Simulation summary

With r²SCAN+rVV10, we obtain for a Zr atom (in C9H24N3Zr; bonded to 3 N, and to 2 O of the surface) of the adsorbed product of the step O-H* + Zr(NEtMe)4 → O-Zr(NEtMe)3* + HNEtMe on (0001) face of hexagonal-phase La₂O₃ after hydroxylation, with OH at an areal density of 10.0 nm⁻² (adsorbate coverage of 0.83 per nm²) (remark: one of several forms of this termination; the surface is metastable, as it has a lower form; the product may have lower forms) a minimum Zr–N bond length of 2.11 Å, a longest Zr-N bond distance of 2.18 Å, a min. Zr-O bond length (to surface) of 1.94 Å, a maximum Zr–O bond distance to the substrate of 2.22 Å and a vertical offset Δz from the highest non-H atom of the pre-adsorption surface of 1.5 Å.

With HSE06 on r²SCAN+rVV10 geometries, we obtain for a free-standing (001) film of 6 cation layers cut from polar orthorhombic (Pca21) HfO2 (polar axis c, with 2 HF taken up on each face per 26 Å² cell, faces named by its polarization as cut) (remark: not checked against measurements; the film left that phase as it relaxed, and what it became depends on the search; sensitive to the arrangement of H) a ΔE_vac (P+ surface minus P− surface) of 0.00 eV.

Calculations on Sn on the S site (Sn_S) in Ge₄SeS₃ [P1̄] (ordered-alloy cell, site 2i, Ge coordination number 3, mean interatomic distance to these Ge atoms 2.43 Å) with HSE06 (remark: a charge may not be stable) yield a ZPL position for hole capture by a center of charge -1 of 0.90 eV, a relaxation energy for hole capture in charge state -1 of 0.27 eV, a ⟨ħω⟩ (h⁺ capture, initial q = -1) of 18 meV, a lower limit on the Huang–Rhys factor for hole capture by a center of charge -1 of 14.7, a classical barrier for nonradiative hole capture in charge state -1 of 0.37 eV and an E_em (radiative h⁺ capture, initial charge -1) of 0.63 eV.

With r²SCAN+rVV10//rev-vdW-DF2, we obtain for the sublimation Zr2(C8H20N2Si)4(s) → Zr2(C8H20N2Si)4(g) (C8H20N2Si has SMILES CC(C)[N-][Si](C)(C)[N-]C(C)C) (molecular crystal, space group P21/c, 4 formula units per primitive cell) (remark: the same calculation in rev-vdW-DF2 missed its lab check on differences between like compounds) an electronic sublimation energy (no vibrational corrections) of 194.9 kJ mol⁻¹ and a ΔH_sub(298 K) estimated as ΔE_static − 2RT of 189.9 kJ mol⁻¹.

With harmonic transition-state theory on rev-vdW-DF2, we obtain for the reaction Cu(P(CH3)3)(acac)* → Cu(P(CH3)3)* + acac* on Al-terminated θ-CuAl2(001) precovered with 10.9 Al per nm² (1.83 nm² cell, acac: acetylacetonate) (remark: this method missed its lab check on clean surfaces' barriers; the surface itself rearranges; an adsorbed state may be short-lived; it may split as it lands; the saddle has no imaginary mode on a rigid slab; an earlier saddle may be higher) a log10(k_f/s⁻¹) at 200 °C of 12.3, a log10(k_f/s⁻¹) at 300 °C of 12.3 and a log10(k_f/s⁻¹) at 400 °C of 12.3.

With HSE06-D3(BJ)//r²SCAN+rVV10, we obtain for the reaction Li* + F* + iPrOH(g) → Li(OiPr)* + HF(g) at a top Li atom (originally bonded to 5 F) on LiF(100) facet (1.18 nm^2 surface supercell) (remark: not checked against measurements) a ligand uptake energy (negative = exothermic) of 0.80 eV.

Calculations on Si on N's site next to Si on N's site in β-Si3N4 [P63/m] (charge -1, spin 1/2, on the N site with 3 Si at a mean 1.73 Å and the N site with 3 Si at a mean 1.73 Å, about C1 symmetry, nucleus: Si with 3 N at 1.75 to 1.81 Å and 1 Si at 2.17 Å, with the most spin) with DD-PBE0 on HSE06 geometries (remark: this charge is never the stable one) yield an atomic spin population (Voronoi partitioning) of 0.246 electrons.

Calculations on a pair made of a vacancy on the O sublattice and Ga on the Al site (V_O–Ga_Al) in θ-alumina [C2/m] (charge -1, spin 1/2, on the Al site with 4 O at a mean 1.77 Å and the O site with 3 Al at a mean 1.79 Å, about C1 symmetry, nucleus: O with 3 Al at 1.75 to 1.89 Å, 1.89 Å from the atom with the most spin) with PBEsol on HSE06 geometries yield a ¹⁷O isotropic hyperfine coupling constant of -62.2 MHz, an anisotropic part b of the ¹⁷O hyperfine interaction (A∥ = a_iso + 2b) of -5.59 MHz, a ¹⁷O quadrupole coupling constant of 2.41 MHz and an atomic spin population (Voronoi partitioning) of 0.052 electrons.

Calculations on a Ga atom (bonded to 3 N at 1.87 to 1.89 Å; 0.0 Å from the defect's centre; 1.0 Å into the GaN from the interface) at a Ga dangling bond (backed by three N) (charge +1; 1.0 Å into the GaN from the interface) in a stack of (11̄00) GaN capped with SiO₂ with PBEsol ΔSCF on HSE06 geometries (remark: atoms' shifts narrowly missed their lab check; one small model of the interface) yield a Ga 2p CLS vs. the mean BE in the defect-free GaN interior of 1.53 eV, an initial-state contribution to the Ga 2p core-level shift relative to the mean line position inside defect-free GaN of 1.55 eV and a Ga 2p final-state shift vs. the average peak position in the interior of the pristine GaN of -0.02 eV.

Calculations on water attack on cluster-modeled SiO₂ (SiF₃-OSi(OH)F₂) with Si-O bond rupture in aqueous solution (microsolvated by 3 additional waters, in pure water, associative channel) with LC-ωPBE-D3(BJ)/SMD//B3LYP-D4 (remark: this method missed its lab check) yield a Gibbs energy ΔG of the post-reactive complex relative to the reactants at infinite separation (25 °C) of 0.1 kJ mol⁻¹.

Calculations on the reaction SiHCl3* → SiCl3* + H* on Si-terminated tetragonal MoSi2(112) precovered with 6.5 Br per nm² (1.24 nm² cell) with harmonic transition-state theory on RPBE//rev-vdW-DF2 (remark: the surface itself rearranges; the layer rearranges into a lower form than its reference; the layer has a lower arrangement that the search missed; counts from the reactant's rearranged layer; the top may be too high, as its layer is in a higher form than the reactant's; may be too fast, as any rise to the separated fragments isn't counted; the reactant is unbound in this method, so this means little) yield a log10(k_f/s⁻¹) at 200 °C of -15.9, a log10(k_f/s⁻¹) at 300 °C of -11.1 and a log10(k_f/s⁻¹) at 400 °C of -7.6.

With r²SCAN, we obtain for the (10-16)[1-210] symmetric tilt grain boundary in hcp Hf a nearest-neighbor Hf-Hf distance (shortest) of 2.90 Å.

Calculations on vacant N site near the junction of Si₂N₂O with the (001) surface of Si (4.3 Å from interface 1 in a-Si₂N₂O, coordinated by 3 Si) with HSE06 (remark: one site in one model) yield a net spin polarization N↑ − N↓ in charge state 0 of 1 μ_B, a closest Si–Si distance across the vacancy at charge 0 of 2.33 Å and a Hirshfeld spin population of the most spin-polarized atom, Si, charge state 0 of 0.43 μ_B.

Calculations on a Ga atom (neighbours O at 1.85, 1.85 and 1.92 Å; H at 1.54 Å; nearest metal Ga at 3.08 Å; 1.54 Å from the defect) at an O vacancy holding two H (charge 0; as two H on metals; the missing O was bonded to 2 Ga and 1 Zn; nearest metals Ga at 1.7 Å, Ga at 2.9 Å, Ga at 3.1 Å, Zn at 3.6 Å and Ga at 3.7 Å) in a-GaZnO (Ga:Zn = 1:1) with LAK on r²SCAN geometries (remark: such values missed their lab check; a learned potential made the glass; includes a lasting rearrangement of the glass) yield a ⁷¹Ga quadrupolar coupling constant C_Q of -28.4 MHz and an EFG tensor asymmetry of 0.70.

Calculations on one impact of a neutral 5 eV Cl atom on unsupported monolayer graphene (incident along the normal, aimed at a point 0.1 Å from the highest C atom, on a line that passes 0.10 Å from C at the top and 1.36 Å from C at the top, slab at 0 K, depths below the host's highest atom, negative above it) with r²SCAN molecular dynamics (remark: one trajectory, not a mean) yield a distance between the projectile and the closest atom at time 1.3 fs of 3.43 Å, a distance between the projectile and the closest atom at time 12.2 fs of 2.79 Å, a distance between the projectile and the closest atom at time 23.1 fs of 2.14 Å, a distance between the projectile and the closest atom at time 36.7 fs of 1.48 Å, a distance between the projectile and the closest atom at time 38.6 fs of 1.49 Å and a distance between the projectile and the closest atom at time 78.2 fs of 3.18 Å.

With optB88-vdW//rev-vdW-DF2, we obtain for cyclo[CH(SiI₃)CHCHCHCH]* → Cp(ads) + SiI₃* on the Co/Si-terminated (110) surface of CoSi₂ (remark: the same calculation in rev-vdW-DF2 missed its lab check) an activation barrier relative to the adsorbed reactant of 0.76 eV and a transition-state energy referenced to the vapor-phase reactant of -0.96 eV.